Simulation summary

At the r2SCAN level, Zn24S23 (Pm, #6) shows a modulus of rigidity (G) of 35 GPa and an elastic modulus (E) of 90 GPa. At the r2SCAN level, NaY7Si8 (Pmmn) shows a modulus of rigidity (G) of 59 GPa and an elastic modulus (E) of 142 GPa. At the r2SCAN level, CaLaAlHfO6 (P2_1, #4) shows a modulus of rigidity (G) of 97 GPa and an elastic modulus (E) of 249 GPa. According to r2SCAN, TiTaCN (P6_3mc, #186) has a modulus of rigidity (G) of 217 GPa and an elastic modulus (E) of 528 GPa. At the r2SCAN level, Fe3Ni18Al2B6 (R-3m, #166) shows a modulus of rigidity (G) of 89 GPa and an elastic modulus (E) of 236 GPa. According to r2SCAN, BaAlTaO5 (Cmce) has a modulus of rigidity (G) of 57 GPa and an elastic modulus (E) of 145 GPa. According to r2SCAN, L10 FePd (P4/mmm) has a modulus of rigidity (G) of 73 GPa and an elastic modulus (E) of 193 GPa. At the r2SCAN+rVV10 level, AgInSi2As4 (I-4, #82) shows a modulus of rigidity (G) of 35 GPa and an elastic modulus (E) of 90 GPa. According to r2SCAN, Pt5In3 (R3m) has a modulus of rigidity (G) of 57 GPa and an elastic modulus (E) of 151 GPa. According to r2SCAN, KYZrO4 (Pmc21) has a modulus of rigidity (G) of 64 GPa and an elastic modulus (E) of 162 GPa. According to r2SCAN, Dy3(SeO3)4F (P6_3mc, #186) has a modulus of rigidity (G) of 34 GPa and an elastic modulus (E) of 85 GPa. According to r2SCAN, KAl11O16(OH)2 (R-3m, #166) has a modulus of rigidity (G) of 66 GPa and an elastic modulus (E) of 170 GPa. At the r2SCAN level, MnPd6Bi (R-3m, #166) shows a modulus of rigidity (G) of 45 GPa and an elastic modulus (E) of 124 GPa. At the r2SCAN+D4 level, W12Te2Se11S11 (P31m) shows a modulus of rigidity (G) of 36 GPa and an elastic modulus (E) of 88 GPa. According to r2SCAN, AcGe2 (I4_1/amd, #141) has a modulus of rigidity (G) of 20 GPa and an elastic modulus (E) of 54 GPa. At the r2SCAN+rVV10 level, Sc2Ge3Cl (Cmcm) shows a modulus of rigidity (G) of 56 GPa and an elastic modulus (E) of 137 GPa. According to r2SCAN, CsSc3HfS6 (P2_1/m, #11) has a modulus of rigidity (G) of 25 GPa and an elastic modulus (E) of 64 GPa. According to r2SCAN+U, Al4Mo2O9 (C2/m) has a modulus of rigidity (G) of 76 GPa and an elastic modulus (E) of 200 GPa. At the r2SCAN+D4 level, silicon disulfide (P2_1/c, #14) shows a modulus of rigidity (G) of 8 GPa and an elastic modulus (E) of 20 GPa. At the r2SCAN level, Au2Cd3 (P-3m1, #164) shows a modulus of rigidity (G) of 17 GPa and an elastic modulus (E) of 48 GPa. At the r2SCAN level, Hf2O(AsO4)2 (Cmce) shows a modulus of rigidity (G) of 60 GPa and an elastic modulus (E) of 158 GPa. According to r2SCAN, NbRuAs (Pnma) has a modulus of rigidity (G) of 93 GPa and an elastic modulus (E) of 247 GPa. At the PBEsol level, Mg3Pd13Si2 (P4/mmm, #123) shows a modulus of rigidity (G) of 53 GPa and an elastic modulus (E) of 142 GPa. At the r2SCAN+rVV10 level, LiLaYTiO5Cl (P4/nmm) shows a modulus of rigidity (G) of 47 GPa and an elastic modulus (E) of 123 GPa.